Calculated properties

Compound  Symmetry  Case  Method  Remark  Result
zinc indium gallium oxide (ZnInGaO4)  R3m, No. 160  Au-for-Ga substitution (Au_Ga), ordered model, neutral, 1e20 defects/cm³  PBEsol (partly with r2SCAN force constants) + T-matrix and Boltzmann transport  the same calculation in r2SCAN missed its lab check; the real, disordered material conducts heat much less well  mean phonon-defect scattering rate from the mass change alone (0.5 THz) 0.021 ns⁻¹; mean phonon-defect scattering rate from the mass change alone (1 THz) 0.38 ns⁻¹; mean phonon-defect scattering rate from the mass change alone (1.5 THz) 2.6 ns⁻¹; mean phonon-defect scattering rate from the mass change alone (2 THz) 11 ns⁻¹; mean phonon-defect scattering rate from the mass change alone (3 THz) 30 ns⁻¹; mean phonon-defect scattering rate from the mass change alone (4 THz) 39 ns⁻¹
alpha-Al2O3  R-3c, No. 167  Ni-for-Al substitution (Ni_Al), charge -1, 2 unpaired electrons, no free-carrier scattering, 1e20 defects/cm³  HSE06 (partly with r2SCAN force constants) + T-matrix and Boltzmann transport  the same calculation in r2SCAN missed its lab check on dopants that give free carriers; leaves out scattering by the defect's spin or reorientation  mean phonon-defect scattering rate from the mass change alone (2 THz) 0.11 ns⁻¹; mean phonon-defect scattering rate from the mass change alone (3 THz) 0.71 ns⁻¹; mean phonon-defect scattering rate from the mass change alone (4 THz) 3.2 ns⁻¹; mean phonon-defect scattering rate from the mass change alone (6 THz) 57 ns⁻¹; mean phonon-defect scattering rate from the mass change alone (8 THz) 75 ns⁻¹; mean phonon-defect scattering rate from the mass change alone (12 THz) 34 ns⁻¹
3C-SiC  -  Ru-for-Si substitution (Ru_Si), neutral, 1e20 defects/cm³  PBEsol (partly with r2SCAN force constants) + T-matrix and Boltzmann transport  the same calculation in r2SCAN missed its lab check; from a small supercell, whose images affect the defect strongly  mean phonon-defect scattering rate from the mass change alone (2 THz) 0.64 ns⁻¹; mean phonon-defect scattering rate from the mass change alone (3 THz) 4.9 ns⁻¹; mean phonon-defect scattering rate from the mass change alone (4 THz) 33 ns⁻¹; mean phonon-defect scattering rate from the mass change alone (6 THz) 290 ns⁻¹; mean phonon-defect scattering rate from the mass change alone (8 THz) 80 ns⁻¹; mean phonon-defect scattering rate from the mass change alone (12 THz) 59 ns⁻¹
cassiterite (SnO2)  -  Y-for-Sn substitution (Y_Sn), charge -1, no free-carrier scattering, 1e20 defects/cm³  HSE06 (partly with r2SCAN force constants) + T-matrix and Boltzmann transport  the same calculation in r2SCAN missed its lab check on dopants that give free carriers  mean phonon-defect scattering rate from the mass change alone (1.5 THz) 0.051 ns⁻¹; mean phonon-defect scattering rate from the mass change alone (2 THz) 0.18 ns⁻¹; mean phonon-defect scattering rate from the mass change alone (3 THz) 1.4 ns⁻¹; mean phonon-defect scattering rate from the mass change alone (4 THz) 8.8 ns⁻¹; mean phonon-defect scattering rate from the mass change alone (6 THz) 13 ns⁻¹; mean phonon-defect scattering rate from the mass change alone (8 THz) 7.6 ns⁻¹
wurtzite AlN  P63mc, No. 186  P-for-Al substitution (P_Al), neutral, 1e20 defects/cm³  HSE06 (partly with r2SCAN force constants) + T-matrix and Boltzmann transport  the same calculation in r2SCAN missed its lab check  mean phonon-defect scattering rate from the mass change alone (2 THz) 0.0026 ns⁻¹; mean phonon-defect scattering rate from the mass change alone (3 THz) 0.014 ns⁻¹; mean phonon-defect scattering rate from the mass change alone (4 THz) 0.049 ns⁻¹; mean phonon-defect scattering rate from the mass change alone (6 THz) 0.38 ns⁻¹; mean phonon-defect scattering rate from the mass change alone (8 THz) 2.4 ns⁻¹; mean phonon-defect scattering rate from the mass change alone (12 THz) 2.9 ns⁻¹
β-Ga2O3  -  Ni-for-Ga substitution (Ni_Ga), octahedral Ga site, charge -1, 2 unpaired electrons, no free-carrier scattering, 1e20 defects/cm³  PBEsol (partly with r2SCAN force constants) + T-matrix and Boltzmann transport  the same calculation in r2SCAN missed its lab check on dopants that give free carriers; leaves out scattering by the defect's spin or reorientation  mean phonon-defect scattering rate from the mass change alone (1.5 THz) 0.012 ns⁻¹; mean phonon-defect scattering rate from the mass change alone (2 THz) 0.048 ns⁻¹; mean phonon-defect scattering rate from the mass change alone (3 THz) 0.22 ns⁻¹; mean phonon-defect scattering rate from the mass change alone (4 THz) 1.8 ns⁻¹; mean phonon-defect scattering rate from the mass change alone (6 THz) 2.1 ns⁻¹
cubic AlP  -  Cl-for-P substitution (Cl_P), charge +2, no free-carrier scattering, 1e20 defects/cm³  r2SCAN + T-matrix and Boltzmann transport  this method missed its lab check on dopants that give free carriers  mean phonon-defect scattering rate from the mass change alone (1 THz) 0.00092 ns⁻¹; mean phonon-defect scattering rate from the mass change alone (1.5 THz) 0.0052 ns⁻¹; mean phonon-defect scattering rate from the mass change alone (2 THz) 0.019 ns⁻¹; mean phonon-defect scattering rate from the mass change alone (3 THz) 0.16 ns⁻¹; mean phonon-defect scattering rate from the mass change alone (4 THz) 0.82 ns⁻¹; mean phonon-defect scattering rate from the mass change alone (6 THz) 0.89 ns⁻¹
rock-salt MgO  -  Ag-for-Mg substitution (Ag_Mg), charge -1, no free-carrier scattering, 1e20 defects/cm³  PBEsol (partly with r2SCAN force constants) + T-matrix and Boltzmann transport  the same calculation in r2SCAN missed its lab check on dopants that give free carriers  mean phonon-defect scattering rate from the mass change alone (2 THz) 1.8 ns⁻¹; mean phonon-defect scattering rate from the mass change alone (3 THz) 22 ns⁻¹; mean phonon-defect scattering rate from the mass change alone (4 THz) 280 ns⁻¹; mean phonon-defect scattering rate from the mass change alone (6 THz) 72 ns⁻¹; mean phonon-defect scattering rate from the mass change alone (8 THz) 27 ns⁻¹; mean phonon-defect scattering rate from the mass change alone (12 THz) 19 ns⁻¹